Calculated properties

## K3Cr2O2F7 (C2/c)
PBE+U results
formation energy: -2.71 eV/atom

## InGa2P3 (Imm2)
DFT-r2SCAN results
formation energy: -0.46 eV/atom